{"formula": "AlGeO₃", "sg": "P-31m, trigonal", "xc": "DFT (PBEsol)", "net magnetization [μ_B/atom]": 0.00}
{"formula": "Li₄MnNb₂O₁₂W", "sg": "P1, triclinic", "xc": "DFT (r2SCAN)", "crystal density [g/cc]": 5.33, "energy relative to competing phases [meV atom⁻¹]": 45, "atomisation energy per atom [eV/atom]": 5.73}
{"formula": "La2W2O9", "sg": "P-1", "xc": "hybrid DFT (HSE06)", "calculated band-gap energy [eV]": 4.63}
{"formula": "C₇RuSi₄V₂₀ (111) surface", "sg": "Cmm2, orthorhombic", "xc": "DFT (r2SCAN)", "surface energy per unit area [J m-2]": 2.83}
{"formula": "layered perovskite KLaO₄Ti", "case": "gap: HSE06", "xc": "the Bethe-Salpeter equation (on r²SCAN's bands, from HSE06's gap)", "first bright exciton energy (based on the HSE06 gap) [eV]": 3.82}
{"formula": "scotlandite (O₃PbS)", "xc": "hybrid DFT (HSE06)", "calculated smallest direct gap [eV]": 4.36, "calculated Eg (with SOC) [eV]": 3.79, "crystal density [g/cc]": 6.36, "energy relative to competing phases [meV atom⁻¹]": 120, "observed": "density 6.44 g/cm³ (scotlandite, monoclinic, calculated from X-ray cell)"}
{"formula": "Ba2HfS4", "sg": "I4/mmm", "xc": "r²SCAN+rVV10", "average volume per atom [A^3/atom]": 27.2}
{"formula": "Lu₃₁O₆₄Sc", "sg": "Cm, monoclinic", "xc": "hybrid DFT (HSE06)", "calculated Eg (with SOC) [eV]": 5.85}
{"formula": "Zr5Sb3O", "sg": "P63/mcm", "xc": "r²SCAN, quasi-harmonic to first order", "r2SCAN-calculated average linear thermal expansivity at T = 300 K [ppm/°C]": 11.5, "mean αL (r²SCAN, 300–1000 K) [ppm/°C]": 12.0, "Grüneisen γ (300 K, r²SCAN)": 2.22, "thermal pressure coefficient αK_T at 300 K calculated with r²SCAN [MPa/K]": 4.48}
{"formula": "Ca₂GaGe₃Pt₄", "sg": "P-4m2, tetragonal", "xc": "DFT (r2SCAN)", "average volume per atom [A^3/atom]": 18.6}
{"formula": "BiIn2AsS6", "sg": "Cm", "xc": "DD-RSH-CAM with spin-orbit coupling", "calculated band-gap energy [eV]": 1.54}
{"formula": "Bi₂CuY₆", "sg": "P-62m, hexagonal", "case": "spin-unpolarized", "xc": "DFT (r2SCAN)", "crystal density [g/cc]": 6.59, "atomisation energy per atom [eV/atom]": 4.22, "Fermi-level density of states [per eV per atom]": 1.687}